ZnO (P63mc, no. 186), B4 structure, compression ∥ [10-10], uniaxial stress state by r2SCAN → ΔV/V0 at a compressive strain of 0.8% -0.2 %, ΔV/V0 at a compressive strain of 2% -0.6 %, ΔV/V0 at a compressive strain of 4% -1.2 %, ΔV/V0 at a compressive strain of 6% -1.9 %, ΔV/V0 at a compressive strain of 8% -2.7 %, ΔV/V0 at a compressive strain of 10% -3.5 %
Sb2Te3 (R-3m), tetradymite structure, in tension along [0001], other stresses relaxed by r2SCAN+rVV10 → volumetric strain at a tensile strain of 1% 0.6 %, volumetric strain at a tensile strain of 2.5% 1.7 %, volumetric strain at a tensile strain of 5% 3.5 %, volumetric strain at a tensile strain of 7.5% 5.5 %, volumetric strain at a tensile strain of 8.8% 6.6 %, volumetric strain at a tensile strain of 10% 7.8 %
BN (P63mc, no. 186), wurtzite-type, stretched along [2-1-10] with transverse and shear stresses relaxed to zero by r2SCAN → volumetric strain at a tensile strain of 15% 12.1 %
Ga2O3 (R-3c, no. 167), corundum structure, (0001)[-1100] shear, all other stress components relaxed by r2SCAN → relative volume change at 1.4% shear strain 0.0 %, relative volume change at 3.5% shear strain 0.1 %, relative volume change at 7% shear strain 0.4 %, relative volume change at 10.5% shear strain 0.9 %, relative volume change at 14% shear strain 1.7 %
Ru (P63/mmc, no. 194), ordered alloy with Zn substituting for 1 of 16 Ru atoms, charge-neutral Ru15Zn cell with P-6m2 symmetry, under [0001] uniaxial tensile stress, remaining stresses zero by r2SCAN (remark: run without spin, though a magnetic state lies lower at the highest stress) → volumetric strain at a tensile strain of 15% 8.5 %, volumetric strain at a tensile strain of 17.5% 9.9 %
Al3Sc (Pm-3m), L12 structure, in uniaxial strain normal to (111), lateral lattice held by r2SCAN → volumetric strain at a tensile strain of 1.2% 1.2 %, volumetric strain at a tensile strain of 3% 3.0 %, volumetric strain at a tensile strain of 6% 6.0 %, volumetric strain at a tensile strain of 9% 9.0 %, volumetric strain at a tensile strain of 12% 12.0 %, volumetric strain at a tensile strain of 15% 15.0 %
CoAl (Pm-3m, no. 221), equitriaxial tensile stress state by r2SCAN (remark: run without spin, though a magnetic state lies lower at the highest stress) → ΔV/V0 at an average linear strain of 12% 40.5 %, ΔV/V0 at an average linear strain of 14% 48.2 %, ΔV/V0 at an average linear strain of 16% 56.1 %, ΔV/V0 at an average linear strain of 18% 64.3 %, ΔV/V0 at an average linear strain of 20% 72.8 %
RhSi (P213, no. 198), B20 structure, shear strain on (001) in the [010] direction, with all other stresses relaxed by r2SCAN → relative volume change at 1.4% shear strain 0.0 %, relative volume change at 3.5% shear strain 0.1 %, relative volume change at 7% shear strain 0.2 %, relative volume change at 10.5% shear strain 0.5 %, relative volume change at 12.2% shear strain 0.7 %, relative volume change at 14% shear strain 0.9 %
Ti5Si3 (P63/mcm, no. 193), Mn5Si3 structure, under uniaxial tensile stress along [10-10] by r2SCAN → volumetric strain at a tensile strain of 15% 8.5 %, volumetric strain at a tensile strain of 17.5% 9.8 %
Cu (Fm-3m, no. 225), ordered alloy with Ru substituting for 1 of 16 Cu atoms, neutral Cu15Ru cell of space group Im-3m, uniaxial tension along [110], other stress components relaxed by r2SCAN (remark: run without spin, though a magnetic state lies lower at the highest stress) → volumetric strain at a tensile strain of 10% 1.2 %
AlAs (F-43m, no. 216), compressed along the [110] axis, cell otherwise free to relax by r2SCAN → ΔV/V0 at a compressive strain of 0.8% -0.4 %, ΔV/V0 at a compressive strain of 2% -1.1 %, ΔV/V0 at a compressive strain of 4% -2.2 %, ΔV/V0 at a compressive strain of 6% -3.4 %, ΔV/V0 at a compressive strain of 8% -4.7 %, ΔV/V0 at a compressive strain of 10% -5.9 %
AlN (P63mc, no. 186), ordered alloy with B substituting for 1 of 8 Al atoms, wurtzite phase, neutral Al7BN8 cell with P3m1 symmetry, under uniaxial tensile stress in the [0001] direction by r2SCAN (remark: the structure may change to another form before the highest stress) → volumetric strain at a tensile strain of 19.1% 14.9 %, volumetric strain at a tensile strain of 20.3% 16.2 %, volumetric strain at a tensile strain of 21.6% 17.6 %